Calculated properties

## cation-codoped polar orthorhombic HfO2 containing La (12.5% of cation sites) and Mo (6.25% of cation sites), stress-free, one quasi-random Hf26La4Mo2O64 cell, lowest unconstrained path found for polarization reversal in 32 formula units
HSE06 on r2SCAN+rVV10 geometries results
remark: not checked against measurements; the path passes a structure below both polar states
switching barrier Eb: 14.1 meV per formula unit